compound  functional  remark  result
amorphous Ti50Al30Hf20 oxide  r2SCAN+rVV10  a learned potential made the glass  density 5.056 g/cm³; Young's modulus 144 GPa; mean coordination of the cations 5.57; mean bond length 1.947 Å; formation energy -3.37 eV/atom
melt-quenched amorphous SiBON (36.2 at.% Si, 6.4 at.% B, 8.6 at.% O and 48.8 at.% N)  r2SCAN+rVV10  a learned potential made the glass  density 2.901 g/cm³; Young's modulus 222 GPa; mean coordination of the cations 3.88; mean bond length 1.698 Å; formation energy -1.27 eV/atom
amorphous Ge21S61.6Te17.4  a learned potential  -  density 3.098 g/cm³; number density 32.63 atoms/nm³; mean coordination 2.444
melt-quenched amorphous indium zinc aluminum oxide (In0.38Zn0.36Al0.26O1.32)  r2SCAN+rVV10  a learned potential made the glass  density 5.477 g/cm³; Young's modulus 105 GPa; mean coordination of the cations 4.75; mean bond length 2.015 Å; formation energy -2.10 eV/atom
amorphous Si60La40 oxide  a learned potential  -  density 4.040 g/cm³; number density 67.29 atoms/nm³; mean coordination of the cations 5.266
melt-quenched amorphous silicon aluminum sodium oxide (Si0.69Al0.16Na0.15O1.695)  r2SCAN+rVV10  a learned potential made the glass  density 2.350 g/cm³; Young's modulus 66.6 GPa; mean coordination of the cations 4.24; mean bond length 1.810 Å; formation energy -2.95 eV/atom
melt-quenched amorphous Se-Si-As (29 at.% Si and 25 at.% As, balance Se)  r2SCAN+rVV10  a learned potential made the glass  density 3.661 g/cm³; Young's modulus 20.0 GPa; mean coordination 2.83; mean bond length 2.352 Å; formation energy -0.221 eV/atom
melt-quenched amorphous hafnium titanium tungsten oxide (Hf0.57Ti0.23W0.2O2.2)  r2SCAN+rVV10  a learned potential made the glass  density 7.345 g/cm³; Young's modulus 99.1 GPa; mean coordination of the cations 5.85; mean bond length 2.017 Å; formation energy -3.24 eV/atom
amorphous Ta52Ga48 oxide  r2SCAN+rVV10  a learned potential made the glass  density 6.524 g/cm³; Young's modulus 90.5 GPa; mean coordination of the cations 5.07; mean bond length 1.927 Å; formation energy -2.60 eV/atom
melt-quenched amorphous hafnium aluminum silicon oxide (Hf0.5Al0.39Si0.11O1.805)  r2SCAN+rVV10  a learned potential made the glass  density 6.547 g/cm³; Young's modulus 125 GPa; mean coordination of the cations 5.39; mean bond length 1.970 Å; formation energy -3.44 eV/atom
a-Co-Zr-C-Fe (13 at.% Zr, 7 at.% C and 7 at.% Fe, balance Co)  DFT-r2SCAN  a learned potential made the glass  density 8.171 g/cm³; mean coordination 12.0; mean bond length 2.573 Å; formation energy 0.0475 eV/atom
melt-quenched amorphous HfZrSiON (19.5 at.% Hf, 11.7 at.% Zr, 4.3 at.% Si, 51.6 at.% O and 12.9 at.% N)  r2SCAN+rVV10  a learned potential made the glass  density 7.514 g/cm³; Young's modulus 140 GPa; mean coordination of the cations 5.89; mean bond length 2.092 Å; formation energy -3.17 eV/atom